Computed values

Crystal & Symmetry & Theory & Result \\
\hline
Sr$_{2}$MnTeO$_{6}$ & #14 & r²SCAN & shear modulus 62 GPa; Young modulus 162 GPa \\
Zn3Mo2O9 & P21/m & HSE06 & computed smallest direct gap 4.87 eV; computed electronic band gap E$_{g}$ with SOC included 4.80 eV; calculated density 4.20 g cm⁻³; E$_{hull}$ (compound itself excluded from the hull) -2 meV/atom \\